Calculated properties

Crystal; Space group; System; Method; Remark; Result
tetragonal Co4FeW3; I4/mmm; cell parameters taken from Cr3FeCo4; MACE-MPA-0 (machine-learned potential); -; "shear modulus (Hill average) 191.1 GPa; Young's modulus (Hill average) 513.6 GPa; Poisson's ratio (Hill average) 0.344"
Lu3Ru2Zn4; C2/m; -; HSE; -; density of states within about 0.2 eV of the Fermi level 0.365 states/eV per atom
hexagonal NiScTi; P-62m; -; HSE; doubtful: it includes the strain energy of another functional's geometry; formation energy -0.34 eV per atom
triclinic C14H8AuSb6O2; P-1; under 3 GPa pressure; LDA; -; computed band gap 0.00 eV
rhombohedral AlGa4NP4; R3m; -1.5% isotropic strain within the (0001) plane; GGA-PBEsol; -; volume 17.7 Å³ per atom
trigonal AsBCdO5; P3121; -; HSE; -; "density 5.127 g/cm³; mean distance to the nearest neighbour 1.638 Å; lattice constant a 6.696 Å; lattice constant c 6.959 Å; mean distance from the Cd site to its 10 nearest neighbours 2.613 Å"
Mg2CdY3Cu3; Amm2; -2.25% biaxial strain in the (001) plane; HSE; -; "density of states within about 0.2 eV of the Fermi level 0.630 states/eV per atom; energy relative to the unstrained cell 7.158 meV/atom; mean in-plane stress, positive in tension -2.308 GPa"
monoclinic CoSi2TaZr; C2/m; -; vdW-DF2; -; density of states within about 0.2 eV of the Fermi level 0.474 states/eV per atom